Calculated properties

When As1 Ga1 Se2 Te1 (#8) is calculated with rev-vdW-DF2, the mean distance between the arsenic site and the 6 closest atoms is 2.804 angstrom.